Simulation summary

When an added N atom (bonded to 3 Si at 1.83 to 1.86 Å; 1.0 Å into the Si from the interface) at a Si dangling bond (backed by three Si) with N in place of the Si (charge 0; 1.0 Å into the Si from the interface) in a stack of HfO2/Si(001) stack is calculated with r²SCAN ΔSCF on HSE06 geometries (remark: atoms' shifts narrowly missed their lab check; one small model of the interface), the core-level N 1s binding energy (from the valence band maximum of Si, calibrated to one measured line) is 397.30 eV.